DFT results

Au2Cu4Pd3 (space group C2/m) by r2SCAN => incompressibility 169 GPa